DFT results

Q: What does hybrid DFT (HSE06) give for cubic Sc-Hf-Ru-Pt compound ScHfRuPt (F-43m)?
A: The density of states within about 0.2 eV of the Fermi energy is 0.575 states/eV per atom and the ⟨vF⟩ is 5.398 10⁵ m/s.

Task: estimate the DFT-PBEsol result for Al7As5Sb2 (R3m).
Answer: mean atomic volume 24.6 A^3/atom